Formula  Space group  System  Functional  net magnetization [Bohr magnetons per atom]
cubic manganese aluminum  Pm-3m  uniaxial strain ∥ [111]: +0.75%  PBEsol  0.93